Calculated properties

Calculations on wurtzite CuCl (P63mc) with B3LYP yield a calculated band-gap energy of 2.0 eV. In experiments on CuCl (F-43m), the band gap is 3.4 eV.
With PBEsol+D3, we obtain for Ba$_{2}$ZnN$_{2}$ (I4/mmm, no. 139) an average electron effective mass of 0.85 m_0.
Calculations on Y2ScInN4 (C2/m) (+2.4% uniaxial strain along [001], other dimensions held) with PET-MAD-S 1.6+D3(BJ) (machine-learned potential) yield a strain-induced change in total energy of 7.332 meV atom⁻¹ and a uniaxial stress (+ tensile, − compressive) of 7.303 GPa.
With PBE+D3(BJ), we obtain for ordered Hf$_{0.25}$Zr$_{0.75}$S$_{0.5}$Se$_{1.5}$ (Pm, no. 6) (-1.5% [010] uniaxial strain) (remark: doubtful: the gap is so narrow that the bands may be crossed or inverted) a calculated direct band gap of 0.113 eV.
With LDA (VWN), we obtain for GeSi$_{3}$C$_{3}$Sn (P3m1, no. 156) (under an applied pressure of 6 GPa) a density of states N(E) averaged over approximately E$_{F}$ ± 0.2 eV of 0.234 states/eV per atom.
With PET-OMat-S (machine-learned potential), we obtain for ThRu$_{2}$Ga$_{2}$ (I4/mmm, no. 139) a lowest ω$_{opt}$(Γ) (< 0 if imaginary) of 73.63 cm-1.
Calculations on Ti$_{4}$In$_{2}$BO (P-3m1, no. 164) with PBEsol yield an average volume per atom of 15 Å3/atom.
With PBEsol, we obtain for Ge$_{2}$Bi$_{2}$Se$_{5}$ (Cm, no. 8) a ΔH$_{f}$ of -0.3 eV per atom.